DFT results

vanadium–tantalum neutral-atom pair in isolation, pair energy minus the sum of the isolated-atom energies, lowest state found / scalar-relativistic r2SCAN (remark: not checked against measurements; r2SCAN's free V atom has a configuration that isn't the lowest in CCSD(T); lacks spin-orbit coupling, which matters here) / interaction energy (1.6 Å apart): 0.923 eV / interaction energy (1.8 Å apart): -2.171 eV / interaction energy (2 Å apart): -2.652 eV